Computed values

| Crystal | Symmetry | Theory | E_mix (ref. ZnHfO₃ and ZnSiO₃, both R3c) [meV atom⁻¹] |
|---|---|---|---|
| Zn₂HfSiO₆ | R3, No. 146 | r²SCAN | -7.997 |